DFT results

Y₄ScInN₆ in Cm, no. 8 was studied in PET-OMAD-S+D3(BJ) (machine-learned potential), where its heat of formation equals -1.67 eV per atom.